Simulation summary

formula	space group	case	method	remark	E_form [eV]
Cd7STe6	No. 160	neutral vacancy on the Cd sublattice (V(Cd)) (site 5 of 7), pure-element reservoirs, 42-atom supercell	LDA	doubtful: it includes the strain energy of another functional's geometry	2.95
Hf2Se3	No. 11	neutral interstitial Se (Se(i)), Se-rich case, periodic cell with 30 atoms	PET-MAD-S 1.6+D3(BJ) (machine-learned potential)	-	1.87
Hf3Au5	No. 123	neutral vacancy on the Au sublattice (V(Au)) (site 3 of 3), Au-rich case, periodic cell with 32 atoms	AM05	doubtful: it includes the strain energy of another functional's geometry	1.94
Sr4Sn2Bi5	No. 2	neutral vacancy on the Sn sublattice (V(Sn)), pure-element reservoirs, 33-atom supercell	r2SCAN	-	0.43
MgScAu4Zn2	R-3m	neutral Au-on-Mg antisite, 32-atom cell, from the pure elements	OFR2	doubtful: it includes the strain energy of another functional's geometry	1.37
MgZrRhIn	No. 216	neutral vacancy on the Zr sublattice (V(Zr)), pure-element reservoirs, 32-atom supercell	r2SCAN+rVV10	doubtful: it includes the strain energy of another functional's geometry	0.49
Ni3Sb	No. 223	neutral vacancy on the Sb sublattice (V(Sb)), Sb-rich case, periodic cell with 32 atoms	r2SCAN	-	3.79
Sc4NiIn3	No. 123	neutral vacancy on the Sc sublattice (V(Sc)) (13-fold site), pure-element reservoirs, 32-atom supercell	PBEsol	doubtful	2.05
MnSbTe	-	neutral Sb vacancy in a sheet, 36-atom cell, from the pure elements	PBEsol	-	1.44
TiSn4S9Se	No. 1	neutral vacancy on the S sublattice (V(S)) (site 6 of 9), pure-element reservoirs, 30-atom supercell	PET-OMat-S+D3(BJ) (machine-learned potential)	-	1.89
MnGa4Al	I4/mcm	neutral O interstitial, 24-atom cell, from the pure elements	MS1	doubtful: it includes the strain energy of another functional's geometry	-1.55
KCd4As3	R-3m	neutral As-on-Cd antisite (4-fold site), 32-atom cell, from the pure elements	r2SCAN	-	1.66
V3P	No. 223	neutral vacancy on the vanadium sublattice (v(V)), V-rich case, periodic cell with 32 atoms	LDA	doubtful: it includes the strain energy of another functional's geometry	2.77
Ba3HfFe2O9	P-3m1	neutral Ba vacancy (site 2 of 2), 30-atom cell, from the pure elements	BLYP	doubtful: it includes the strain energy of another functional's geometry	7.21
CuB2C8N8	-	neutral vacancy on the C sublattice (V(C)) (site 1 of 3) in a sheet, pure-element reservoirs, 19-atom supercell	r2SCAN+D4	-	2.16
In2Ga2PAs3	No. 5	neutral vacancy on the Ga sublattice (V(Ga)), pure-element reservoirs, 32-atom supercell	r2SCAN+SOC	doubtful: it includes the strain energy of another functional's geometry	3.92
Cu2HgSiSe4	No. 121	neutral interstitial Hg (Hg(i)), pure-element reservoirs, 32-atom supercell	N12	doubtful: it includes the strain energy of another functional's geometry	2.35
K3TcC4N4O2	P-1	neutral K vacancy (6-fold site), 28-atom cell, from the pure elements	LDA	doubtful: it includes the strain energy of another functional's geometry	5.42
Ta4WMo3	No. 47	neutral vacancy on the Ta sublattice (V(Ta)) (next to 4 Mo and 4 W), pure-element reservoirs, 32-atom supercell	PET-MAD-S 1.6 (machine-learned potential)	-	4.82
ZrMoN2	No. 148	neutral vacancy on the Zr sublattice (V(Zr)) (site 2 of 2), pure-element reservoirs, 48-atom supercell	MACE-MPA-0 (machine-learned potential)	-	3.01
HfCo2	Fd-3m	neutral Co-on-Hf antisite, 24-atom cell, Hf-rich	WC	doubtful: it includes the strain energy of another functional's geometry	1.85
Rb2NaRhBr6	P-3m1	neutral Rb vacancy, 30-atom cell, from the pure elements	r2SCAN	-	4.78
KCuTe	No. 187	neutral vacancy on the K sublattice (V(K)), pure-element reservoirs, 24-atom supercell	PBEsol	doubtful	1.81
Mg7CuO8	No. 123	neutral vacancy on the Mg sublattice (V(Mg)) (site 3 of 4), pure-element reservoirs, 32-atom supercell	TM	doubtful: it includes the strain energy of another functional's geometry	7.02
Ga6N4PAs	No. 156	neutral vacancy on the Ga sublattice (V(Ga)) (site 1 of 6), pure-element reservoirs, 36-atom supercell	PBEsol+D3(BJ)	doubtful: it includes the strain energy of another functional's geometry	5.61
Al4N3P	No. 36	neutral vacancy on the N sublattice (V(N)) (site 2 of 2), pure-element reservoirs, 48-atom supercell	HSE06	-	4.56
Ba2AgO6I	No. 148	neutral vacancy on the Ba sublattice (V(Ba)), pure-element reservoirs, 40-atom supercell	SevenNet-0 (machine-learned potential)	-	7.68
SnGe2Si7	No. 44	neutral Si antisite on the Sn site (Si(Sn)), pure-element reservoirs, 50-atom supercell	HSE06	doubtful: it includes the strain energy of another functional's geometry	-0.43
Ti5V3C4	No. 8	neutral vacancy on the Ti sublattice (v(Ti)) (site 4 of 5), pure-element reservoirs, 36-atom supercell	MS-B86bl	doubtful: it includes the strain energy of another functional's geometry	4.67
CaCO3	P-1	neutral Ca vacancy, 30-atom cell, from the pure elements	MACE-MPA-0+D3(BJ) (machine-learned potential)	-	9.19
Ti5Ga2C3	No. 166	neutral Ti antisite on the Ga site (Ti(Ga)), pure-element reservoirs, 40-atom supercell	r2SCAN	-	1.58
IrPtGe	No. 216	neutral interstitial Pt (Pt(i)), pure-element reservoirs, 24-atom supercell	r2SCAN	-	2.41